Simulation summary

1. InGaZnO₄ (amorphous, low density, 5.53 g/cm³), In atom (bonded to 5 O; 2.63 Å from the defect) at interstitial H (charge +1; as a hydroxyl; nearest metals Zn at 2.5 Å, In at 2.6 Å, In at 2.6 Å, In at 2.7 Å and Ga at 2.9 Å): HSE06 on r2SCAN geometries (remark: such values missed their lab check, which had only other elements; a learned potential made the glass) indium-115 quadrupolar coupling C_Q 361 MHz